Computed values

HfTiRu2 [Fm-3m], (211) surface / r²SCAN / work function φ: 3.59 eV
NiAs-type MnSb (10-10) surface [P63/mmc, hexagonal] / r²SCAN / work function φ: 4.64 eV
Sc2IrIn8 (101) surface [P4/mmm, tetragonal] / r²SCAN / work function φ: 4.03 eV
LaPt2Si (150) surface [Cmcm, orthorhombic] / r²SCAN / work function φ: 3.63 eV
GdCrB4 (041) surface [Pbam, orthorhombic] / r²SCAN+rVV10 / work function φ: 4.03 eV
YCo2B2 (116) surface [I4/mmm, tetragonal], no spin / r²SCAN / work function φ: 3.68 eV
LiFe6Ge5 (0001) surface [R-3m, rhombohedral] / r²SCAN / work function φ: 5.01 eV
ZrCoSi (101) surface [Pnma, orthorhombic] / r²SCAN / work function φ: 3.44 eV
Cu2InSe2S [Cmc21], (100) surface / r²SCAN / work function φ: 5.67 eV
Mg6Ni (-113) surface [P-1, triclinic], no spin / r²SCAN / work function φ: 3.87 eV
Zr5Sb4 (10-11) surface [P63/mcm, hexagonal] / r²SCAN / work function φ: 3.83 eV
NbGe2 (0001) surface [P6222, hexagonal] / r²SCAN / work function φ: 4.30 eV
LaPd2Al2 (103) surface [P4/nmm, tetragonal] / r²SCAN / work function φ: 3.76 eV
Hf3Nb2Ga3 (10-11) surface [P63/mcm, hexagonal] / r²SCAN / work function φ: 3.73 eV
Zr5ZnSn3 (11-20) surface [P63/mcm, hexagonal] / r²SCAN / work function φ: 4.18 eV
monoclinic Cr5Te8 (20-1) surface / r²SCAN / work function φ: 4.89 eV
ThRuSi2 (102) surface [P21/m, monoclinic] / r²SCAN / work function φ: 3.85 eV
Lu2Fe3O7 [P63/mmc], (10-10) surface / r²SCAN / work function φ: 4.23 eV
Zr5Ir3 (10-12) surface [P63/mcm, hexagonal] / r²SCAN / work function φ: 3.90 eV
BaNi2Zn9 (110) surface [I41/amd, tetragonal], no spin / r²SCAN / work function φ: 3.20 eV
Fe3Rh (110) surface [P4/mmm, tetragonal] / r²SCAN / work function φ: 4.74 eV
Mn3Ga2Al2 (31-1) surface [C2/m, monoclinic] / r²SCAN / work function φ: 4.44 eV
YPt2Zn4 (100) surface [P42/mnm, tetragonal] / r²SCAN / work function φ: 3.41 eV
B2 ScAl [Pm-3m], (211) surface / r²SCAN / work function φ: 3.46 eV